1. rutile SnO2 (P42/mnm), Ag on Sn's site, charge -1, spin 1, about D2h symmetry, nucleus: Sn with 6 O at 2.06 to 2.07 Å, 5.86 Å from the atom with the most spin, mean of 12 alike: r²SCAN on HSE06 geometries (remark: the isotropic part lacks core polarization) isotropic ¹¹⁹Sn hyperfine coupling constant A_iso 2.90 MHz, axial component b of the tin-119 hyperfine tensor (A∥ = A_iso + 2b) -0.17 MHz
2. m-HfO₂, Sn_Hf-Zr_Hf pair, charge -1, spin 1/2, about C1 symmetry, nucleus: Sn with 6 O at 2.07 to 2.36 Å, part of the defect and with the most spin: r²SCAN on HSE06 geometries (remark: this charge is never the stable one; the isotropic part lacks core polarization) isotropic ¹¹⁹Sn hyperfine coupling constant A_iso -26631 MHz, axial component b of the tin-119 hyperfine tensor (A∥ = A_iso + 2b) -65.1 MHz